{"compound": "ScRu2Ge2", "space_group": "I4/mmm, tetragonal", "system": "neutral ruthenium on the scandium site, 25-atom supercell, elemental reference states", "method": "PET-OMat-S (machine-learned potential)", "defect formation enthalpy ΔHf [eV]": 4.05}
{"compound": "Ga3Al2As5", "space_group": "I-4m2, tetragonal", "system": "germanium at the gallium position (site 2 of 2), 1 in every 9 substituted", "method": "AM05", "remark": "doubtful: it includes the strain energy of another functional's geometry", "substitution energy [eV]": 1.45}
{"compound": "La8P3Se5", "space_group": "R-3m, rhombohedral", "system": "neutral phosphorus on the selenium site (site 3 of 3), 32-atom supercell", "method": "r²SCAN", "D(E) averaged from about 0.4 eV below to about 0.4 eV above EF [states/eV per atom]": 0.407}
{"compound": "Nb2Mn3Ge", "space_group": "R-3m, rhombohedral", "system": "tantalum at the niobium position, dopant: Ta, 12.5%", "method": "r²SCAN", "D(E) averaged from about 0.4 eV below to about 0.4 eV above EF [states/eV per atom]": 0.788, "spin polarisation near the Fermi level [%]": 5.32, "cell spin magnetic moment [μB]": 18.21, "max. atomic spin moment ms [μB]": 2.142}
{"compound": "BaSr3Si6", "space_group": "Amm2", "method": "DFT-LDA", "D(E) averaged from about 0.4 eV below to about 0.4 eV above EF [states/eV per atom]": 0.472}
{"compound": "(001)-oriented InAu3Sn surface", "space_group": "Pmmn, orthorhombic", "system": "9.8 Å thin film", "method": "r²SCAN", "surface formation energy [J m⁻²]": 0.67}
{"compound": "Ni3Ge2", "space_group": "R-3m", "system": "(10-11) surface, 8.3 Å film", "method": "HSE", "E_vac − EF [eV]": 4.65}
{"compound": "(100)-oriented MgPb2Sn2Se5 surface", "space_group": "Imm2, orthorhombic", "system": "8.3 Å thin film", "method": "TASK", "VBM depth below vacuum [eV]": 4.45}
{"compound": "NbTi5O12", "space_group": "C2/m, monoclinic", "method": "optPBE-vdW", "D(E) averaged from about 0.4 eV below to about 0.4 eV above EF [states/eV per atom]": 0.463}
{"compound": "PbTi3O7", "space_group": "P21/m, monoclinic", "method": "PBEsol0", "calculated largest gap near EF [eV]": 4.080, "calculated HOMO-LUMO energy gap ΔEHL [eV]": 4.080}
{"compound": "(11-20)-oriented B3P2As surface", "space_group": "P3m1, trigonal", "system": "9.8 Å thin film", "method": "PET-OMat-S (machine-learned potential)", "surface formation energy [J m⁻²]": 1.66}
{"compound": "HfS3", "space_group": "P21/m", "system": "Ga substituting for S (site 2 of 3), 1 in 24", "method": "r2SCAN+SOC", "remark": "doubtful: it includes the strain energy of another functional's geometry", "substitution energy [eV]": 1.32}
{"compound": "Ca3LaZn8", "space_group": "P3, trigonal", "system": "neutral vacancy on the calcium sublattice (next to 3 Ca, 1 La and 12 Zn), 36-atom supercell, elemental reference states", "method": "vdW-DF2", "remark": "doubtful: it includes the strain energy of another functional's geometry", "defect formation enthalpy ΔHf [eV]": 0.59}
{"compound": "Zr2Sn3Se10", "space_group": "C2/m", "system": "sheet, 2 layers", "method": "HSE06+D3", "VBM depth below vacuum [eV]": 6.44}
{"compound": "Hf3ZrS2Se6", "space_group": "P3m1", "system": "neutral Se-on-S antisite (site 2 of 2), 36-atom cell", "method": "r2SCAN+D3(BJ)", "average outward relaxation of the first-neighbor shell around the defect [Å]": 0.043, "largest atomic shift in the host crystal [Å]": 0.048}
{"compound": "(100)-oriented EuHBr surface", "space_group": "P4/nmm, tetragonal", "system": "4.1 Å thin film", "method": "PBEsol+SOC", "max. atomic spin moment ms [μB]": 6.610, "largest magnitude of the atomic orbital moment μL [μB]": 0.112}
{"compound": "(100)-oriented NbRh surface", "space_group": "Pmma, orthorhombic", "system": "13.6 Å thin film", "method": "HSE", "remark": "doubtful: it includes the strain energy of another functional's geometry", "surface formation energy [J m⁻²]": 2.25}
{"compound": "Cd2HgS2Se", "space_group": "Imm2, orthorhombic", "system": "arsenic at the selenium position, 1 in every 5 substituted", "method": "DD-r2SCANH", "remark": "doubtful", "calculated largest gap near EF [eV]": 0.664, "calculated HOMO-LUMO energy gap ΔEHL [eV]": 0.664}
{"compound": "(001)-oriented Co5Pd2 surface", "space_group": "C2/m, monoclinic", "system": "15.1 Å thin film", "method": "GGA-PBEsol", "surface formation energy [J m⁻²]": 2.05}
{"compound": "Ga2Al5Sb7", "space_group": "R3m, rhombohedral", "method": "PET-OMat-S (machine-learned potential)", "C44 [GPa]": 25.13, "ν (Hill average)": 0.254, "empirically estimated Vickers hardness [GPa]": 4.259}
{"compound": "ZnAl2SeTe3", "space_group": "P1, triclinic", "method": "MACE-MPA-0 (machine-learned potential)", "polycrystalline shear modulus in the Voigt-Reuss-Hill approximation [GPa]": 19.81, "modulus of elasticity (Hill average) [GPa]": 50.08, "ν (Hill average)": 0.264}
{"compound": "In6P2AsSb3", "space_group": "Pmm2", "system": "neutral Sb vacancy (site 3 of 3), 24-atom cell, from the pure elements", "method": "HSE", "remark": "doubtful: it includes the strain energy of another functional's geometry", "defect formation enthalpy ΔHf [eV]": 2.41}
{"compound": "(100)-oriented YPt2Si surface", "space_group": "Pnma, orthorhombic", "system": "10.9 Å thin film", "method": "DFT-LDA", "calculated energy band gap [eV]": 0.00}
{"compound": "Y2Pt3PdGe4", "space_group": "P-4m2", "system": "neutral Ge vacancy (site 3 of 3), 30-atom cell", "method": "OFR2", "D(E) averaged from about 0.4 eV below to about 0.4 eV above EF [states/eV per atom]": 0.483}